PBE0-D3(BJ) run on gas-phase reaction SnF4(PH3) → SnF4 + PH3 finished: interatomic distance from tin to the phosphorus atom of the leaving ligand in the reactant = 2.710 angstrom, total Mayer-Wiberg bond order to the leaving ligand = 0.46, reciprocal of the compliance constant of the bond that breaks = 56 N/m, atoms-in-molecules (AIM) charge on the leaving ligand in the reactant = 0.24 e, electronic dissociation energy to frozen fragments = 107 kJ mol⁻¹